Calculated properties

Formula, Case, Theory, Remark, Result
"loss of one H atom from adsorbed CNH2 to the Ir(111) surface, leaving CNH* and H*", -, rev-vdW-DF2, not checked against measurements, reaction energy at infinite separation of the adsorbed species 0.50 eV
Si0.5Ge0.5(100)-(2×1):H (one H per dimer atom), "etch step (*Ge)SiH3 → *GeH + SiH2(g) (SiH2 leaving; once the site has reacted with 2 H2), Si site with initial bond lengths Si–H 1.48, 1.48, 1.49 Å and Si–Ge 2.39 Å, 1.48 and 2.39 Å bonds cleaved, 1.22 nm² cell", r2SCAN+rVV10, this method missed its lab check on desorption; may include the relief of strain in an etched pit; one random arrangement of the alloy, net energy change of the reaction ending in isolated products 2.97 eV
CH2C(C)O* dissociation into CH2* and CCO* on Ru(10-11), -, r2SCAN+rVV10//rev-vdW-DF2, not checked against measurements, reaction energy at infinite separation of the adsorbed species -0.20 eV
reaction Ti(N(CH3)2)(Cp)* → Ti(N(CH3)2)* + (Cp)* on Si-terminated C54-TiSi2(111), -, r2SCAN+rVV10//rev-vdW-DF2, this method puts whole depositions too far uphill; the surface itself rearranges, reaction energy at infinite separation of the adsorbed species 1.09 eV